Calculations on AlMoZr in Amm2 with r2SCAN yield an E_f of -0.37 eV atom⁻¹. With r2SCANh, we obtain for Ta2Ba4O9 in P-6 (remark: without LO-TO splitting) a highest optical phonon frequency at Γ of 825 cm-1.